DFT results

a-SiO2 with Si-CH3 species at an areal density of 4.1 nm⁻², etch step (*O)2Si(CH3)2 + HF(g) + H2O(g) → (*O)2SiF(CH3) + CH4(g) + H2O(g) (HF replacing CH3, with H2O as the proton's relay), at the Si that starts bonded to O at 1.64, O at 1.65, C at 1.84 and C at 1.85 Å, whose 1.85 Å bond breaks, 1.45 nm² cell
functional: r2SCAN+rVV10
remark: one patch of a glass that a learned potential made; one site of one small amorphous model
ZPE correction to Ea (adsorbed state → TS): -0.04 eV
ΔE_ZPE (coadsorption of both molecules, before reaction): 0.16 eV